| formula | functional | remark | formation energy when neutral (from graphite, H2 gas and solid Se) [eV] |
|---|---|---|---|
| CH on Se's site in free-standing monolayer PdSe2 (pentagonal) | r2SCAN+rVV10 | not checked against measurements | 2.93 |